First-principles data

SiI4 adsorbed on α-quartz SiO2(0001) with 9.7 × 10¹⁴ geminal silanols per cm², molecular adsorption, coverage 0.70 nm⁻²; r2SCAN+rVV10; shortest nonbonded distance from adsorbate I to surface O: 3.54 Å; largest change in I-Si bond length on adsorption: 0.009 Å
EtI adsorbed on bare α-MoO3(010), coverage 0.77 per nm², intact; r2SCAN+rVV10; shortest nonbonded distance from adsorbate I to surface O: 3.40 Å; largest change in I-C bond length on adsorption: 0.007 Å; largest change in C-H bond length on adsorption: 0.005 Å; largest change in C-C bond length on adsorption: 0.000 Å